Computed values

[HSE] HfZrO₄ (Pc), hydrogen-tungsten pair (Hᵢ–W_Hf), net spin 1 μB at charge 0 and 2 μB at charge -1, in a metastable form at charge -1 (remark: such energies were too low in their lab check): vertical photoionization energy (electron release from charge -1) = 2.85 eV